Cd4SSe2Te [R3m] / DFT-r2SCAN (remark: without LO-TO splitting) / highest optical phonon frequency at Γ 272 cm^-1
As5Ga4In2P [Pmm2], uniaxially strained by -1.2% along [001] / DFT-HSE06 (remark: without LO-TO splitting) / highest optical phonon frequency at Γ 363 cm^-1
Ga2NAs [P-4m2] / DFT-r2SCAN (remark: without LO-TO splitting) / highest optical phonon frequency at Γ 469 cm^-1
chalcopyrite CuGaSe2, +1.5% isotropic strain within the (110) plane / PET-OMat-S+D3(BJ) (machine-learned potential) (remark: without LO-TO splitting) / highest optical phonon frequency at Γ 239 cm^-1 [experiment: unstrained CuGaSe2 (chalcopyrite, I-42d): highest zone-centre phonon 273 cm⁻¹ (single crystal, E mode, Raman)]
ordered Mg0.75Hg0.25S [P-43m] / DFT-PBEsol (remark: without LO-TO splitting) / highest optical phonon frequency at Γ 345 cm^-1
Pt4Pd6LiAu [I4/mmm] / DFT-r2SCAN (remark: without LO-TO splitting) / highest optical phonon frequency at Γ 324 cm^-1
As3Ga2In4Sb3 [P3m1], uniaxially strained by +0.5% along [1-100] / PET-OMat-S (machine-learned potential) (remark: without LO-TO splitting) / highest optical phonon frequency at Γ 226 cm^-1
CdF6Hf [Fm-3m] / DFT-r2SCAN (remark: without LO-TO splitting) / highest optical phonon frequency at Γ 670 cm^-1
Al2Ga2InSb5 [Cm] / DFT-PBEsol (remark: without LO-TO splitting) / highest optical phonon frequency at Γ 312 cm^-1
ordered Zr0.5Hf0.5V2 [F-43m], lattice parameters set to ZrV4W values / DFT-PBEsol (remark: without LO-TO splitting) / highest optical phonon frequency at Γ 308 cm^-1
O8V2Zn3 [P-1], at 5 gigapascals / DFT-PBEsol (remark: without LO-TO splitting) / highest optical phonon frequency at Γ 901 cm^-1
AsIn5P3Sb [Cm], +2.25% isotropic strain within the (001) plane / PET-MAD-S 1.6 (machine-learned potential) (remark: without LO-TO splitting) / highest optical phonon frequency at Γ 312 cm^-1
ordered Sn0.5Ge0.25Si0.25 [Pmm2] / DFT (LDA) (remark: without LO-TO splitting) / highest optical phonon frequency at Γ 354 cm^-1
Pt2SiSnTi2 [R3m] / DFT-PBEsol (remark: without LO-TO splitting) / highest optical phonon frequency at Γ 320 cm^-1
SrCdCu4O6 [Pmm2], +3.6% biaxial strain in the (001) plane / MACE-MPA-0 (machine-learned potential) (remark: without LO-TO splitting) / highest optical phonon frequency at Γ 531 cm^-1
HfTaIr2 [Pm] / SevenNet-l3i5 (machine-learned potential) (remark: without LO-TO splitting) / highest optical phonon frequency at Γ 152 cm^-1
Ga5N3As2 [R3m], at 2.5 GPa / MACE-MPA-0 (machine-learned potential) (remark: without LO-TO splitting) / highest optical phonon frequency at Γ 594 cm^-1
AlAs5Ga2La2 [I-4m2] / PET-OMAD-S (machine-learned potential) (remark: without LO-TO splitting) / highest optical phonon frequency at Γ 332 cm^-1
Ba2AlBiO6 [Fm-3m] / DFT-PBEsol (remark: without LO-TO splitting) / highest optical phonon frequency at Γ 676 cm^-1
Ti [P6/mmm] / DFT-r2SCAN (remark: without LO-TO splitting) / highest optical phonon frequency at Γ 235 cm^-1
CrFeTa2 [Fm-3m], +2% isotropic strain within the (001) plane / DFT-r2SCAN (remark: without LO-TO splitting) / highest optical phonon frequency at Γ 304 cm^-1
Ge2HfTa2Zr [I4mm], uniaxially strained by +0.5% along [110] / MACE-MPA-0 (machine-learned potential) (remark: without LO-TO splitting) / highest optical phonon frequency at Γ 225 cm^-1
ordered SrMg0.5Zn0.5 [P4/mmm], [100]–[001] shear strain: +1.12% / PET-OMat-S (machine-learned potential) (remark: without LO-TO splitting) / highest optical phonon frequency at Γ 158 cm^-1
RhRuTa [P63/mmc] / DFT-PBEsol (remark: without LO-TO splitting) / highest optical phonon frequency at Γ 250 cm^-1
H4KPd2Rb3 [Amm2], uniaxially strained by -2.4% along [010] / DFT-HSE06 (remark: without LO-TO splitting) / highest optical phonon frequency at Γ 1637 cm^-1
BeS3Te2Zn4 [R3m] / SevenNet-l3i5 (machine-learned potential) (remark: without LO-TO splitting) / highest optical phonon frequency at Γ 424 cm^-1
AuPdTi4 [Cmmm] / EAM (force field) (remark: doubtful: it relaxed to a cell whose proportions differ from the given one's by over 8%; without LO-TO splitting) / highest optical phonon frequency at Γ 267 cm^-1
Mo6Ta4TiZr [C2/m] / PET-OMat-S (machine-learned potential) (remark: without LO-TO splitting) / highest optical phonon frequency at Γ 243 cm^-1
FHOZn [Pmn21] / DFT-r2SCAN (remark: without LO-TO splitting) / highest optical phonon frequency at Γ 3535 cm^-1
C2CuGeHf4 [P-6m2] / DFT-PBEsol (remark: without LO-TO splitting) / highest optical phonon frequency at Γ 581 cm^-1
Al3Os4Si [P4/mmm], lattice parameters set to Fe4Al3Si values / DFT-r2SCAN (remark: doubtful: it relaxed to a cell whose proportions differ from the given one's by over 8%; without LO-TO splitting) / highest optical phonon frequency at Γ 461 cm^-1
AsNY2 [P4/mmm] / WC (remark: without LO-TO splitting) / highest optical phonon frequency at Γ 294 cm^-1